DFT results

Calculations on GaN [P63mc] (wurtzite structure, in tension along [2-1-13], other stresses relaxed) with DFT (r2SCAN) yield a bond distance r_Ga–N (bond with the largest elongation, ε_tensile = 12.5%) of 2.066 Å, a bond distance r_Ga–N (bond with the largest elongation, ε_tensile = 15%) of 2.098 Å, a bond distance r_Ga–N (bond with the largest elongation, ε_tensile = 17.5%) of 2.135 Å, a bond distance r_Ga–N (bond with the largest elongation, ε_tensile = 20%) of 2.202 Å, a bond distance r_Ga–N (bond with the largest elongation, ε_tensile = 21.2%) of 2.255 Å and a bond distance r_Ga–N (bond with the largest elongation, ε_tensile = 22.5%) of 2.535 Å.